DFT results

At the optPBE-vdW level, the (0001) surface plane of TaSn2 (P6222) (slab thickness = 12.3 Å) shows a mean density of states in a window of roughly ±0.2 eV centred on EF of 0.900 states/eV per atom.

According to r2SCAN meta-GGA, a neutral vacant Ba site (VBa) in Ba3MgLa3Se8 (R-3m) (cell size N_atoms = 30) has a mean density of states in a window of roughly ±0.4 eV centred on EF of 0.001 states/eV per atom.

According to r2SCAN meta-GGA, Br substituting for S (4-fold site) in BaCo2S3 (Cmcm) (1 in 12) has a substitution energy E_sub of 0.70 eV.

At the PET-OMat-S (machine-learned potential) level, Ga substituting for Al (GaAl) in Sc9ZrAl2 (P4/mmm) (substituted fraction x = 1/4) shows a substitution energy E_sub of -0.26 eV.